| crystal | symmetry | case | method | remark | result |
|---|---|---|---|---|---|
| Nb2S | P4/nmm, tetragonal | +2% uniaxial deformation along [110] | HSEsol | - | DOS near EF (about ±0.2 eV) 0.483 states/eV per atom |
| Ag5Cu3 | P4/mmm, tetragonal | -0.75% uniaxial deformation along [110] | rMS-RPBEl | - | DOS near EF (about ±0.2 eV) 0.273 states/eV per atom |
| LaCu3Al2 | P6/mmm | - | rev-vdW-DF2 | doubtful | DOS near EF (about ±0.2 eV) 0.530 states/eV per atom |
| La3SeS2 | P-3m1, trigonal | at the lattice parameters of Y3SeS2 | optB88-vdW | - | DOS near EF (about ±0.2 eV) 0.500 states/eV per atom |
| Sc3Au2Pt | P4/mmm, tetragonal | - | DFT-PBEsol | - | DOS near EF (about ±0.2 eV) 0.722 states/eV per atom; G_VRH 36.21 GPa; isotropic Young's modulus in the Voigt–Reuss–Hill (VRH) scheme 99.26 GPa; elastic stiffness coefficient c11 153.8 GPa; elastic stiffness coefficient c12 121.6 GPa; elastic stiffness coefficient c13 109.6 GPa |
| Si5C | P3m1, trigonal | pressurized to 4 GPa | SCAN+rVV10 | - | DOS near EF (about ±0.2 eV) 0.088 states/eV per atom |
| TiW2 | Cmme, orthorhombic | - | DFT-HSE06 | - | DOS near EF (about ±0.2 eV) 0.746 states/eV per atom |
| ScAuZnAl | F-43m, cubic | - | DFT-PBEsol | - | DOS near EF (about ±0.2 eV) 0.294 states/eV per atom; ⟨vF⟩ 8.108 10⁵ m/s; G_VRH 35.98 GPa; isotropic Young's modulus in the Voigt–Reuss–Hill (VRH) scheme 97.63 GPa; elastic stiffness coefficient c11 135.6 GPa; elastic stiffness coefficient c12 102.4 GPa |